{"formula": "KAgC2", "sg": "P4/mmm, tetragonal", "xc": "MACE-MPA-0 (machine-learned potential)", "lowest optical phonon at the zone centre (negative if imaginary) [cm⁻¹]": 91.21}
{"formula": "HfNb2", "sg": "Cmmm", "xc": "DFT-PBEsol", "lowest optical phonon at the zone centre (negative if imaginary) [cm⁻¹]": 75.23}